Eu₂FeO₄ (#139)
functional: r2SCAN+rVV10
ΔEf: -2.79 eV atom⁻¹

F₆MgSn (#148)
functional: HSE06
calculated band gap: 7.83 eV

Os₂P₂Sr (#139)
functional: r²SCAN
calculated band gap: 0.00 eV

Mg₂MnO₃ (#164)
functional: r2SCANh
ΔEf: -2.65 eV atom⁻¹